Calculated properties

compound, method, shear modulus [GPa], Young's modulus [GPa]
B2 HfRh, PBEsol, 22, 64